DFT results

When the (C_Si–C_Si) defect complex in 4H-SiC [P6₃mc] (4H polytype, charge +1, spin 1/2, on the quasi-cubic site of Si and the quasi-cubic site of Si, about C1 symmetry, nucleus: C with 4 C at 1.56 to 1.67 Å, part of the defect, 1.56 Å from the atom with the most spin) is calculated with r2SCAN on HSE06 geometries, the Voronoi spin population of the atom is -0.012 electrons.

When the (W_Hf–Lu_Hf) defect complex in monoclinic HfO₂ [P2₁/c] (charge 0, spin 1/2, about C1 symmetry, nucleus: W with 7 O at 1.92 to 2.22 Å, part of the defect and with the most spin) is calculated with r2SCAN on HSE06 geometries, the Voronoi spin population of the atom is 0.741 electrons.